First-principles data

Crystal; Symmetry; System; Functional; Remark; Result
TiTa2Ru4Al; R-3m; -; PET-MAD-S 1.6 (machine-learned potential); -; volume per atom 15.0 Å3/atom
tetragonal Ga4NP2As; P-4m2, #115; Se_{As} defect, 1 in 4; r²SCAN; -; "lattice parameter a 3.747 Å; c-axis length 10.48 Å; avg. dopant–NN distance (4 neighbors) 2.502 Å; relative change in volume per atom 0.853 %"
trigonal HfPdTe4; P-3m1, #164; I_{Te} defect (next to 3 Pd), 1 in 16; r2SCAN+rVV10; -; substitution energy E_sub 0.01 eV
monoclinic TiNi3Si8; C2/m, #12; Al_{Si} defect (site 2 of 4), 1 in 24; HSE; -; mean density of states in a window of roughly ±0.4 eV centred on EF 0.259 states/eV per atom
monoclinic Sc3BiSeS5; P2_1/m, #11; -; r²SCAN; -; ΔE_mix vs. P21/m Sc3BiS6 and P21/m Sc3BiSe6 -0.364 meV/atom
AuCuIn; I4/mmm; (001) surface, 20.4 Å film; r2SCAN+SOC; -; workfunction 4.31 eV
monoclinic Nb5W2Mo5; C2/m, #12; neutral v_{Mo} defect (next to 2 Mo and 6 Nb), 36-atom cell, from the pure elements; BEEF-vdW; doubtful: it includes the strain energy of another functional's geometry; defect formation energy 3.49 eV
orthorhombic ordered ZnAl0.5Ga1.5Se2S2; P222, #16; -; GGA-PBEsol; -; "Voigt–Reuss–Hill shear modulus 30.12 GPa; VRH-averaged elastic modulus E 75.84 GPa; highest zone-center phonon frequency of the computed cell 438.5 cm⁻¹; ΔE_mix vs. P-42m ZnGa2Se2S2 and P-42m ZnAl2Se2S2 -8.770 meV/atom; VRH Poisson's ratio 0.259; isotropic aggregate VP 4.574 km s⁻¹"
FeCo6Ge; P-6m2; neutral H interstitial, 24-atom cell; TASK; -; "mean density of states in a window of roughly ±0.4 eV centred on EF 0.853 states/eV per atom; electron spin polarization in an energy window around EF -73.16 %; total spin magnetic moment of the cell 39.4 Bohr magnetons; maximum spin magnetic moment on a single atom 2.984 Bohr magnetons"
Co3Ga2Al; P4/mmm; (110) surface, 4.0 Å film; HSE; -; workfunction 4.28 eV
monoclinic PbZrO3; P2_1/c, #14; P_{O} defect (next to 3 Zr), 1 in 24; LDA; -; "total spin magnetic moment of the cell 1 Bohr magnetons; maximum spin magnetic moment on a single atom 0.395 Bohr magnetons"
tetragonal NaAgIn2Te4; I-42m, #121; -; r2SCAN+rVV10; -; volume per atom 35.3 Å3/atom